Calculated properties

single free-standing layer of hexagonal BN, one impact of a neutral 50 eV Ar atom, incident at 75° from the normal, on a line that passes 1.94 Å from N at the top and 1.56 Å from B at the top, slab at 0 K by r2SCAN molecular dynamics (remark: one trajectory, not a mean) -> Ar projectile depth at deepest penetration (from the topmost host atom, positive downward) -1.91 angstrom, r_min(projectile–B) over the trajectory 2.04 angstrom, r_min(projectile–N) over the trajectory 2.15 angstrom, peak recoil kinetic energy of any single B atom in the slab 0.43 eV, peak recoil kinetic energy of any single N atom in the slab 0.93 eV
bare Ru(0001), one impact of a neutral 50 eV Ar atom, incident along the normal, aimed at a point 0.1 Å from the middle of the widest gap between the top atoms, on a line that passes 1.46 Å from Ru at the top and 1.58 Å from Ru at the top, slab at 0 K by r2SCAN molecular dynamics (remark: one trajectory, not a mean) -> Ar projectile depth at deepest penetration (from the topmost host atom, positive downward) 0.72 angstrom, r_min(projectile–Ru) over the trajectory 1.52 angstrom, peak recoil kinetic energy of any single Ru atom in the slab 13.59 eV
(100) face of MgO with no adsorbed species, one impact of a neutral 50 eV Ar atom, incident along the normal, aimed at a point 0.1 Å from the middle of the widest gap between the top atoms, on a line that passes 1.40 Å from O at the top and 1.45 Å from Mg at the top, slab at 0 K by r2SCAN molecular dynamics (remark: one trajectory, not a mean) -> Ar projectile depth at deepest penetration (from the topmost host atom, positive downward) 2.29 angstrom, r_min(projectile–Mg) over the trajectory 1.67 angstrom, r_min(projectile–O) over the trajectory 1.73 angstrom
F-bearing amorphous SiO2, rearranged, one impact of a neutral 15 eV Ar atom, incident along the normal, aimed at a point 0.1 Å from the highest atom, which is F, on a line that passes 0.10 Å from F 0.8 Å above the top and 1.02 Å from Si 0.4 Å below the top, slab at 0 K by RPBE molecular dynamics (remark: not checked against measurements; one trajectory, not a mean; a learned potential made the glass) -> Ar projectile depth at deepest penetration (from the topmost host atom, positive downward) -0.84 angstrom, peak recoil energy among slab atoms 8.61 eV
(100) face of TiN with no adsorbed species, one impact of a neutral 25 eV Ar atom, normal incidence, aimed 0.1 Å from the highest atom (N), path passing 0.10 Å from N at the top and 0.10 Å from Ti 2.2 Å below the top, slab at 0 K by r2SCAN molecular dynamics (remark: one trajectory, not a mean) -> Ar projectile depth at deepest penetration (from the topmost host atom, positive downward) -0.68 angstrom, r_min(projectile–N) over the trajectory 1.59 angstrom, r_min(projectile–Ti) over the trajectory 2.24 angstrom, peak recoil kinetic energy of any single Ti atom in the slab 6.82 eV, peak recoil kinetic energy of any single N atom in the slab 6.03 eV